Calculated properties

C40 CrSi2 (P6222), (0001) surface, 4.2 Å film | r2SCAN meta-GGA (remark: doubtful: it includes the strain energy of another functional's geometry) | surface formation energy: 2.09 J/m²
GdFe2Ge2 (I4/mmm), (100) surface, 4.0 Å film | DFT (PBEsol) | magnetic moment: 1.90 μB/atom
alpha-ditantalum carbide (No. 164), (11-20) facet, 7.7 Å film | DFT (PBEsol) | work function: 3.67 eV
gamma-CuBr (F-43m), (110) surface, 4.0 Å film | r2SCAN meta-GGA | surface formation energy: 0.14 J/m²
Ga3Al3As5Sb (P1), neutral Sb-on-Al antisite (site 2 of 3), 24-atom cell, from the pure elements | r2SCAN meta-GGA (remark: doubtful) | formation energy: 2.63 eV
ordered NbAs₀.₅P₀.₅ (No. 7), (010) facet, 14.3 Å film | DFT (PBEsol) | nearest-neighbor distance averaged over all atoms: 2.510 angstrom | height difference between the highest and lowest nuclei in the film: 13.48 angstrom | minimum interatomic distance: 2.385 angstrom
epsilon-Fe₃Ge, (0001) facet, 8.3 Å film | PW91 | computed E_gap: 0.00 eV
IrCo₂Pt (No. 119), (100) facet, 5.5 Å film | DFT (PBEsol) | surface formation energy: 2.83 J/m²
CoCu (No. 166), (11-20) facet, 7.5 Å film | DFT (PBEsol) | near-Fermi-level density of states (DOS, window half-width ≈ 0.2 eV): 1.095 states/eV per atom | spin polarization near EF: -65.00 % | highest spin magnetic moment among all atomic sites: 1.851 μ_B
Hf₂Ta₂NbC₅ (No. 8), Pb_{Ta} defect (site 2 of 2), 1 in 6 | DFT (PBE) (remark: doubtful: it relaxed to a cell whose proportions differ from the given one's by over 8%) | substitution energy E_sub: 7.67 eV
Cr₃Te₂Se (No. 187), (11-20) facet, 3.8 Å film | DFT (PBE) | magnetic moment: 2.00 μB/atom
titanium diantimonide (TiSb₂) (No. 140), (101) facet, 8.7 Å film | DFT-LDA | near-Fermi-level density of states (DOS, window half-width ≈ 0.2 eV): 0.670 states/eV per atom